Calculated properties

We ran r²SCAN on a neutral Cd_i center in CdPo (F-43m) (32-atom cell, Cd-rich growth conditions) and found that its E_f is 1.54 eV.
We ran HISS+SOC on a TlCsTe(11-20) slab (P3m1) (12.4 Å thick film) and found that its calculated energy band gap is 1.58 eV.
We ran PET-OMat-S (machine-learned potential) on CaNaP (F-43m) and found that its aggregate compressional wave velocity V_P is 5.865 km s⁻¹, its shear sound speed (polycrystalline) is 3.454 km s⁻¹ and its Debye temperature Θ_D from the average sound velocity is 384.7 K.
We ran r²SCAN+SOC on the (110) surface of MgSc2Fe (P4/mmm) (4.4 Å film) and found that its WF is 3.39 eV.